compound	symmetry	system	method	remark	result
Al₂BaS₂Se₂	No. 66	-	rMGGAC	-	hole mass (harmonic mean over directions) 0.829 m_e
SrMgPt2Al	I-4m2	-	r²SCAN	-	density of states within about 0.2 eV of the Fermi level 0.395 states/eV per atom
ordered AlP₀.₈₇₅As₀.₁₂₅	No. 156	-	rMS-RPBEl	doubtful: it includes the strain energy of another functional's geometry	formation energy -0.64 eV per atom
Cu₂GeSSe₂TeZn	No. 1	-	r²SCAN	-	density 5.453 g/cm³; mean distance to the nearest neighbour 2.358 Å; lattice constant a 5.616 Å; lattice constant b 5.619 Å; lattice constant c 6.854 Å; mean distance from S to its 4 nearest neighbours 2.307 Å
Pb₂S₂SnTe	No. 164	-	r²SCAN	-	formation energy -0.51 eV per atom
Pt₃Ru₅	No. 187	-	r²SCAN	-	lattice constant a 2.722 Å; lattice constant c 17.73 Å; density 15.92 g/cm³; mean distance to the nearest neighbour 2.646 Å
Fe₂MnSn	No. 225	-	SevenNet-l3i5 (machine-learned potential)	not the ground state	shear modulus (Hill average) 38.75 GPa; Young's modulus (Hill average) 106.4 GPa; elastic constant C11 174.5 GPa; elastic constant C12 122.3 GPa; elastic constant C44 50.51 GPa; Poisson's ratio (Hill average) 0.373
Ir₅W	No. 65	-	r²SCAN+SOC	-	volume 14.4 Å³ per atom
CoNi2In3	P4/mmm	-	r²SCAN	-	density of states within about 0.2 eV of the Fermi level 0.435 states/eV per atom; spin polarisation near the Fermi level -22.43 %; largest spin moment on one atom 1.312 μB
ordered Hf₀.₅Zr₀.₅S₁.₅Te₀.₅	No. 8	+1.5% biaxial strain in the (100) plane, other dimensions held	rVV10	without LO-TO splitting	highest zone-center phonon 291 cm⁻¹
GaLa₂Te	No. 166	-	DFT-LDA	-	density of states within about 0.2 eV of the Fermi level 0.742 states/eV per atom; mean Fermi velocity 3.072 10⁵ m/s
ordered In₀.₅Ga₀.₅Sb₀.₂₅As₀.₇₅	No. 8	-	PET-OMat-S (machine-learned potential)	-	bulk modulus 50 GPa
ordered Cs₀.₅K₀.₅GeF₃	No. 6	-	MGGAC	-	theoretical band gap 4.24 eV
InSn7	I-42m	-	AM05	-	formation energy 0.00 eV per atom
Al₄Ga₂LaZn	No. 123	-	HSE	-	theoretical band gap 0.00 eV
ordered Zr₀.₅Ti₀.₅Ge	No. 10	-	PET-OMat-S (machine-learned potential)	without LO-TO splitting	highest zone-center phonon 276 cm⁻¹